Calculated properties

| Formula | Space group | System | Functional | Calculated E$_{gap}$ [eV] |
|---|---|---|---|---|
| CuScSe$_2$ | P3m1 | (11-20) surface plane, 11.7-Å-thick slab | HISS | 2.38 |